Calculated properties

formula & space group & theory & remark & result \\
\hline
wurtzite MgTe & P63mc & LDA (VWN) & - & harmonic average of the effective mass of holes over crystal directions 0.430 m0 \\
PbSiCTe & R3m & optB88-vdW & doubtful: it includes the strain energy of another functional's geometry & ΔE_f 0.60 eV/atom \\